r²SCAN run on NbV in Pm3̄m, #221 finished: largest site-resolved magnetic moment = 1.25 Bohr magnetons, magnetization = 0.00 T, magnitude of the spin polarisation P at the Fermi energy = 0.00 %, energetic preference for ferromagnetism over the lowest-lying alternative ordering = -29 meV per magnetic atom
r²SCANh run on Ba₂₄RhSn₇O₄₀ in I4̄, #82 (remark: the magnetic order is undecided) finished: largest site-resolved magnetic moment = 0.45 Bohr magnetons, magnetization = 0.01 T
r²SCAN run on Ce₃AlC in Pm3̄m, #221 finished: largest site-resolved magnetic moment = 0.68 Bohr magnetons, magnetization = 0.23 T, magnitude of the spin polarisation P at the Fermi energy = 39 %, energetic preference for ferromagnetism over the lowest-lying alternative ordering = 17 meV per magnetic atom
r²SCAN run on GdAl₂Ge₂ in P3̄m1, #164 (remark: the magnetic order is undecided) finished: largest site-resolved magnetic moment = 7.09 Bohr magnetons, magnetization = 0.80 T, magnitude of the spin polarisation P at the Fermi energy = 7 %, energetic preference for ferromagnetism over the lowest-lying alternative ordering = 1 meV per magnetic atom
r²SCANh run on Ba16Mn7CrO32 in C2/m (remark: the magnetic order is undecided) finished: largest site-resolved magnetic moment = 2.56 Bohr magnetons, magnetization = 0.01 T
HSE06 run on MnTaO₄ in P2/c, #13 finished: largest site-resolved magnetic moment = 3.31 Bohr magnetons, magnetization = 0.00 T, energetic preference for ferromagnetism over the lowest-lying alternative ordering = -2 meV per magnetic atom
r²SCAN run on GdMg₂Rh in Cmcm, #63 (remark: the magnetic order is undecided) finished: largest site-resolved magnetic moment = 7.13 Bohr magnetons, magnetization = 0.00 T, magnitude of the spin polarisation P at the Fermi energy = 0.00 %, energetic preference for ferromagnetism over the lowest-lying alternative ordering = -3 meV per magnetic atom
r²SCAN run on Mn₂Al₂As in C2/m, #12 finished: largest site-resolved magnetic moment = 3.06 Bohr magnetons, magnetization = 0.00 T, magnitude of the spin polarisation P at the Fermi energy = 0.00 %, energetic preference for ferromagnetism over the lowest-lying alternative ordering = -88 meV per magnetic atom